Calculated properties

crystal & space group & functional & computed minimum vertical gap between the valence and conduction bands [eV] \\
\hline
Os2NiSr3O9 & No. 164 & HSE06 hybrid DFT & 2.40 \\